The (010) surface of Na2SbBr5 (C2) was studied in r2SCAN+rVV10, where its E_surf equals 0.19 J/m². The (101) surface plane of Cu₅La₂Pd₅ (Cmmm, No. 65) was studied in DFT (r2SCAN), where its E_surf equals 1.40 J/m². Within DFT (r2SCAN), the (012) surface of YMg10Ag2 (Fmmm) is found to have an E_surf of 0.90 J/m². The (110) surface plane of K₂O₃Pb₂ (I2₁3, No. 199) was studied in DFT (r2SCAN), where its E_surf equals 0.51 J/m². The (011) surface plane of Na₂PdSe₂ (Cmc2₁, No. 36) was studied in r2SCAN+rVV10 (remark: may be polar), where its E_surf equals 0.57 J/m². Within r2SCAN+rVV10, the (010) surface plane of Hf₃NZn (Cmcm, No. 63) is found to have an E_surf of 2.42 J/m². Within DFT (r2SCAN), the (112) surface plane of La₂PbTe₄ (I4̄2d, No. 122) is found to have an E_surf of 0.37 J/m². The (10-17) surface of Ti2V2C3 (R-3m) was studied in r2SCAN+rVV10, where its E_surf equals 2.38 J/m². Within DFT (r2SCAN), the (111) surface plane of NdNi₂Sn₂ (P4/nmm, No. 129) (NSP calculation) is found to have an E_surf of 1.25 J/m². The (001) surface plane of AgAs₂Ga₃Te₂ (P4̄m2, No. 115) was studied in r2SCAN+rVV10 (remark: may be polar), where its E_surf equals 0.96 J/m². Within DFT (r2SCAN), the (100) surface of Zn5Se4S (I-4m2) is found to have an E_surf of 0.44 J/m². Within DFT (PBEsol), the (101̄1) surface plane of C₂GaTi₃ MAX phase is found to have an E_surf of 2.41 J/m². The (010) surface plane of NbTe₅ (Cmcm, No. 63) was studied in r2SCAN+D4, where its E_surf equals 0.12 J/m². The (112̄0) surface plane of PrZn (P6₃/mmc, No. 194) was studied in r2SCAN+rVV10, where its E_surf equals 1.20 J/m². The (31-1) surface of Ti2Nb2C3 (C2/m) was studied in DFT (r2SCAN), where its E_surf equals 2.02 J/m². The (221) surface plane of L12 InLa₃ (Pm3̄m, No. 221) was studied in DFT (r2SCAN), where its E_surf equals 0.87 J/m². Within r2SCAN+rVV10, the (011̄2) surface plane of Ba₃O₆Se (R3̄, No. 148) is found to have an E_surf of 0.87 J/m². Within DFT (r2SCAN), the (010) surface plane of wurtz-stannite CdGeLi₂O₄ is found to have an E_surf of 0.53 J/m². Within DFT (r2SCAN), the (101̄7) surface plane of Mn₃Pd₅Sn₂ (R3̄m, No. 166) is found to have an E_surf of 1.21 J/m². Within r2SCAN+rVV10, the (110) surface of BeIn2Se4 (I-4) (remark: may be polar) is found to have an E_surf of 0.70 J/m². Within DFT (r2SCAN), the (110) surface plane of Co₇MnPd₂₄ (Pm3̄m, No. 221) is found to have an E_surf of 1.78 J/m². Within r2SCAN+rVV10, the (311) surface of C15 CaPt2 (Fd-3m) is found to have an E_surf of 1.68 J/m². The (011) surface plane of Ir₃Si₄ (Pnma, No. 62) was studied in DFT (r2SCAN), where its E_surf equals 1.57 J/m². The (221) surface plane of CMo₃Re₂ (P4₁32, No. 213) was studied in DFT (r2SCAN), where its E_surf equals 2.97 J/m².